Computed values

non-crystalline In-Zn oxide of metal composition In:Zn = 1:1, O atom (bonded to 2 In and 2 Zn; 3.93 Å from the defect) at interstitial H (charge -1; as H on metal; nearest metals In at 1.8 Å, Zn at 1.9 Å, In at 2.5 Å, In at 2.8 Å and Zn at 2.8 Å) | r2SCAN (remark: such values missed their lab check; a learned potential made the glass; usually not the lowest form at this charge) | ¹⁷O QCC (C_Q) -1.56 MHz | quadrupole asymmetry parameter η 0.69
Rh(acac)(CO) adsorbed on Al/Rh-terminated RhAl(110), acac: acetylacetonate | r2SCAN+rVV10//rev-vdW-DF2 (remark: the same calculation in rev-vdW-DF2 missed its lab check) | formation energy taking Rh(s), CH$_4$(g), H$_2$O(g) and H$_2$(g) as the reference states 6.07 eV
aqueous-phase silicon–nitrogen bond hydrolysis assisted by H$_3$PO$_4$ in silicon nitride modeled as the Si(OH)$_3$-NH$_2$ cluster, 3 further explicit waters, etchant at 1 mol/L, associative path | LC-ωPBE-D3(BJ)/SMD//B3LYP-D4 (remark: this method missed its lab check) | Gibbs free energy of the reactant complex relative to the separated reactants at 25 °C -12.0 kJ mol⁻¹ | relative Gibbs energy of TS1 (Si-O formation, 25 °C, separated reactants taken as zero) 21.4 kJ mol⁻¹ | Gibbs free energy of the first intermediate (adduct) relative to the separated reactants at 25 °C -2.4 kJ mol⁻¹ | ΔG(IM2) relative to isolated reactants (adduct, T = 25 °C) -7.7 kJ mol⁻¹ | relative Gibbs energy of TS3 (Si-N scission, 25 °C, separated reactants = 0) 6.0 kJ mol⁻¹ | relative Gibbs energy of the post-reaction complex (25 °C, separated reactants as zero) -65.5 kJ mol⁻¹
formation of RhH(SiHCl$_2$)Cl(CO)$_2$ from RhCl(CO)$_2$ and SiH$_2$Cl$_2$ by gas-phase oxidative addition | r2SCAN-D4//ωB97X-D3(BJ) (remark: the same calculation in ωB97M-V missed its lab check on transition metals' reaction enthalpies) | reaction enthalpy ΔH$_r$ (298 K) -90.7 kJ mol⁻¹
gaseous MoSF, name: fluorosulfidomolybdenum | ωB97M-V//ωB97X-D3(BJ) | ground-state multiplicity 4
substitutional Sb on the S site in freestanding 2H-WS$_2$ monolayer | dielectric-dependent range-separated hybrid r2SCAN | most stable charge state for E$_F$ at midgap -1 e | stable charge state, max. 1 e | q$_{min}$ (stable charge states) -1 e
bare Co(0001) slab, reaction MoOCl4 → MoOCl3* + Cl*, 0.84 nm² cell, gas at 10 Pa | transition-state theory on r2SCAN+rVV10 (remark: this method missed its lab check on sticking probabilities; a lower path may exist; its electronic state is in doubt; the adsorbed molecule has a nearly broken bond; the product can fall back, so it assumes a further step that takes 1 s; with estimated vibrations) | log10 of the site-normalised net rate (s⁻¹) at 150 °C, parallel reactions not considered 4.1 | log10 of the site-normalised net rate (s⁻¹) at 250 °C, parallel reactions not considered 3.7 | log10 of the site-normalised net rate (s⁻¹) at 350 °C, parallel reactions not considered 3.1 | log10 of the site-normalised net rate (s⁻¹) at 450 °C, parallel reactions not considered 2.6
gas-phase reaction BH2(OH) → BH + H2O | PBE0-D3(BJ) (remark: not checked against measurements) | ΔrH(298 K) 505.4 kJ mol⁻¹ | molar reaction entropy Δ_rS_m at 298 K and 1 bar 130 J/(mol K)
the reaction Ru(dmbd)(CO)3* + O* → Ru(CH3C(CH)C(CH2)CH3)(CO)3* + OH* on Ru(0001), dmbd: 2,3-dimethylbutadiene | rev-vdW-DF2 | d$_{TS}$(C-H), breaking bond 1.35 Å | d$_{TS}$(H-O), forming bond 1.32 Å | imaginary frequency of the transition state (magnitude, rigid slab) 1453 cm-1 | net Bader charge of the adsorbate at the transition state -1.62 e | zero-point energy contribution to the forward activation barrier -0.14 eV
Si-doped InP (F-43m, 3.1×10²⁰ cm⁻³, 1.56% of P sites substituted), periodic array of neutral dopants, at the undoped r2SCAN+rVV10 lattice, no spin-orbit coupling | r2SCAN (remark: the same calculation in HSE06 missed its lab check) | calculated band gap change of the undoped host at the same hole concentration in a jellium background 0.006 eV | increase in the absorption threshold energy on adding the same number of holes to the undoped host in jellium 0.219 eV | optical effective mass for the same hole doping modelled by a uniform neutralising background instead of dopants 0.497 m_0 | bare plasma energy of the undoped host with the same number of holes in jellium 0.922 eV
gas-phase reaction ZnMe2 + H2O → ZnMe(OH) + CH4 | ωB97M(2)//PBE0-D3(BJ) (remark: not checked against measurements; the barrier from the reactants' complex may be much higher) | ΔH‡ (298 K), one step, relative to separated reactants 82.6 kJ mol⁻¹
Hf substituting for one Ni atom at a depth of 4.0 Å in Ni/Si-terminated NiSi(111), axes b < a < c | BEEF-vdW on rescaled rev-vdW-DF2 geometries (remark: the same calculation in rev-vdW-DF2 missed its lab check on pure metals; metastable, as a structure with a displaced host atom lies lower) | energy to replace one nickel atom with hafnium, using solid hafnium and ferromagnetic solid nickel as reservoirs 1.82 eV
wurtzite AlN with Sc on 8.33% of the cation sites, (0001) film at -2% biaxial strain, one quasi-random Al44Sc4N48 cell, uniform polarization reversal through the layered hexagonal structure | r2SCAN+rVV10 (remark: this method missed its lab check; real films switch at far lower fields) | E$_c$,int from the path's maximum slope, forward direction 43.4 MV/cm | homogeneous-switching coercive field from the path's steepest slope, backward 43.4 MV/cm
CCHCHCHC adsorbed on the O-precovered (8.5 nm⁻²), Al/Ni-terminated NiAl(110) surface, 0.94 nm² cell | optB88-vdW//rev-vdW-DF2 (remark: the same calculation in rev-vdW-DF2 missed its lab check on clean surfaces; the layer rearranges into a higher form than its reference, and a lower one may exist) | formation energy relative to CH$_4$(g) and H$_2$(g) 6.86 eV | shift in adsorption energy vs. the clean surface (positive if weaker) 0.51 eV
amorphous InGaZnO$_4$ generated with a cooling rate of 270 K/ps, In atom (bonded to 5 O; 3.52 Å from the defect) at an O vacancy holding one H (charge +1; as H on metal; the missing O was bonded to 2 In and 1 Ga; nearest metals Ga at 1.9 Å, In at 2.1 Å, In at 2.5 Å, Ga at 3.5 Å and In at 3.5 Å) | r2SCAN (remark: not checked against measurements; a learned potential made the glass; without the cell's charged background, about 0.2 eV higher per unit of positive charge; with the core hole its sign may differ) | initial-state contribution to the In 1s binding energy shift from the average over In atoms in the defect-free film 0.09 eV | ΔE$_B$(In 1s, initial state) with respect to the same site in the defect-free cell 0.11 eV
Sb-doped 4H-SiC (P6₃mc, 3.0×10²¹ cm⁻³, 6.25% of C sites substituted), periodic array of neutral dopants, site beside 4 Si (hexagonal), at the undoped r2SCAN lattice, site symmetry 3m, no spin-orbit coupling | LAK on r2SCAN geometries (remark: not checked against measurements; another form is close in energy, and other methods may prefer it) | total spin moment per impurity 0.66 μB | Sb magnetic moment 0.08 μB | contribution of Sb's neighbours to the magnetic moment 0.10 μB
β-Ga$_2$O$_3$ (C2/m, No. 12), v$_\text{Ga}$-Ge$_\text{Ga}$ pair, charge -1, spin 1/2, on the Ga site with 4 O at a mean 1.84 Å and the Ga site with 4 O at a mean 1.84 Å, about Cs symmetry, nucleus: Ga with 4 O at 1.83 to 1.87 Å, 4.14 Å from the atom with the most spin, mean of 2 alike | r2SCAN on HSE06 geometries (remark: this charge is never the stable one; the isotropic part lacks core polarization; in a test radical the isotropic part was over 25% off the all-electron value) | ⁶⁹Ga isotropic hyperfine coupling -10.5 MHz | b(⁶⁹Ga) (axial hf term, A∥ = a + 2b) 0.86 MHz
NH$_2$/NH-terminated β-Si$_3$N$_4$(0001) with 6.0 NH$_2$ nm⁻² and 6.0 NH nm⁻², intact adsorbed BMe3, coverage 0.67 per nm² | r2SCAN on r2SCAN+rVV10 geometries | ΔE$_{vac}$ relative to the adsorbate-free surface 0.89 eV
amorphous HfO$_2$ surface bearing 6.7 OH groups per nm², reaction O-H* + HfCp2Cl2 → O-Hf(C5H5)2Cl* + HCl (HfCp2Cl2 = dichlorobis(cyclopentadienyl)hafnium) at a full inhibitor layer of (dimethylamino)trimethylsilane (bound by SiMe3(NMe2) + H* → SiC3H9* + C2H7N; 2.5 per nm²), less one molecule per cell,, 1.19 nm² cell | ωB97M-V//r2SCAN+rVV10 (remark: not checked against measurements; one patch of a glass that a learned potential made) | reaction energy to the fully separated products, referenced to the separated reactants -0.13 eV
alpha-GaN, Br$_\text{N}$ center, charge +2 | HSE06 | radial distance R of the 3 nearest Ga atoms from Br 2.39 Å | Br–Ga stretching force constant for the 3 nearest Ga neighbors 5.9 eV/Å² | Br–Ga distance (4th nearest Ga atom) 2.46 Å | bond-stretching force constant k between Br and its 4th closest Ga atom 4.3 eV/Å²
amorphous mixed oxide of indium, gallium and zinc in the atomic proportions 2:1:2, Zn atom (with a share of the trapped electrons; neighbours O at 1.92, 1.98 and 2.07 Å; nearest metal In at 2.62 Å; 4.04 Å from the defect) at interstitial H (charge -1; as a hydroxyl; nearest metals Zn at 2.4 Å, Zn at 2.4 Å, Zn at 2.6 Å, In at 2.9 Å and In at 3.0 Å) | r2SCAN ΔSCF (remark: not checked against measurements; a learned potential made the glass; it may ionize in a larger cell; metals trap two of the electrons, and in HSE06 such forms are almost never as stable as charge +1; includes a lasting rearrangement of the glass; without the cell's charged background, about 0.2 eV higher per unit of positive charge) | Zn 2p chemical shift in binding energy, referenced to the average of all Zn sites in the defect-free film -0.74 eV
the gas-phase dissociation InHI2⁻ → InI2⁻ + H | ωB97M-V//ωB97X-D3(BJ) (remark: not checked against measurements) | reaction energy for dissociation at 0 K 1.29 eV
the gas-phase dissociative ionization e⁻ + Pd(allyl) → Pd⁺ + allyl + 2 e⁻ | B2GP-PLYP-D3(BJ)//ωB97X-D3(BJ) (remark: not checked against measurements) | E$_{th}$ (thermochemical, 0 K) 10.09 eV
initially clean Mo(110) with 4.8 H atoms added per nm², recoil ejection of H from the surface, kick along the outward normal to the H atom, which has 3 H-Mo bonds to the surface and is outermost, 0.84 nm² cell at 0 K, one trajectory after a recoil of 3.246 eV | r2SCAN molecular dynamics | outward normal displacement of H at t = 2.22 fs 0.54 Å | outward normal displacement of H at t = 4.79 fs 1.07 Å | outward normal displacement of H at t = 7.56 fs 1.50 Å | outward normal displacement of H at t = 12.47 fs 2.02 Å | outward normal displacement of H at t = 19.79 fs 2.54 Å